Simulation summary

Ru2La2I (space group No. 194), 99Ru Mössbauer effect | r2SCAN+rVV10 | isomer shift against Ru metal (Ru): 0.33 mm/s | quadrupole coupling (Ru): 0.39 mm/s | field gradient Vzz (Ru): 5.05 ×10²¹ V/m² | field gradient's asymmetry (Ru): 0.00
Y6RuZn5 (space group Cmmm), 99Ru Mössbauer spectrum | r²SCAN | isomer shift against Ru metal (Ru): 0.00 mm/s | quadrupole coupling (Ru): 0.11 mm/s | field gradient Vzz (Ru): 1.40 ×10²¹ V/m² | field gradient's asymmetry (Ru): 0.54
RuMgEuH6 (space group No. 216), 99Ru Mössbauer effect | r²SCAN | isomer shift against Ru metal (Ru): -0.15 mm/s | quadrupole coupling (Ru): 0.00 mm/s
RuCoBaO6 (space group No. 149), 99Ru Mössbauer effect | r²SCAN | isomer shift against Ru metal (Ru): 0.40 mm/s | quadrupole coupling (Ru): -0.48 mm/s | field gradient Vzz (Ru): -6.16 ×10²¹ V/m² | field gradient's asymmetry (Ru): 0.00